DFT results

1. calcium peroxide (space group I4/mmm): r2SCAN meta-GGA density 3.33 g/cm³, energy above competing phases 80 meV/atom, cohesive energy 4.67 eV/atom [experimental value: density 3.23 g/cm³]
2. Ca<sub>3</sub>BN<sub>3</sub> (space group P4/mmm): r2SCAN meta-GGA density 2.82 g/cm³, energy above competing phases -53 meV/atom, cohesive energy 5.10 eV/atom
3. LiNpRh<sub>2</sub> intermetallic (space group Fm-3m): r2SCAN meta-GGA density 11.42 g/cm³, energy above competing phases -58 meV/atom, cohesive energy 4.73 eV/atom, states at Fermi level 0.78 per eV per atom
4. niobium gallium silicide (Nb<sub>3</sub>GaSi) (space group Cmmm): r2SCAN meta-GGA density 7.67 g/cm³, energy above competing phases 2 meV/atom, cohesive energy 5.97 eV/atom, states at Fermi level 0.35 per eV per atom